With rev-vdW-DF2, we obtain for ZrSe₅ [No. 63] a volume of 26.2 Å³ per atom.

Calculations on a neutral Se vacancy in Mg2CdZnSe4 [I-42m] (Se-rich) with HSE yield a formation energy of 3.67 eV.

Calculations on rock-salt lead selenide with HSE yield a theoretical band gap of 0.75 eV. Measurements on it find a band gap of 0.27 eV (approximate).

Calculations on Y2Si [Pnma] with r²SCAN yield a net magnetic moment of 0.61 μB per atom.

With HSE, we obtain for ordered In₀.₅Al₀.₅N [No. 33] a theoretical band gap of 2.81 eV. In the lab, In0.5Al0.5N (alloy, wurtzite, P63mc) shows an optical gap of 2.56 eV (film, sputtered on sapphire, degenerate n-type 10^20-10^21 cm-3, Burstein-Moss shifted).

Calculations on Y₂SiS [No. 141] with r²SCAN yield a shear modulus of 55 GPa and a Young's modulus of 133 GPa.

Calculations on a NaHgGe(101̄) slab [No. 14] with r²SCAN yield a work function of 3.57 eV.

Calculations on Sc₃SbSe₂ [No. 15] with r²SCAN yield a formation energy of -1.57 eV per atom.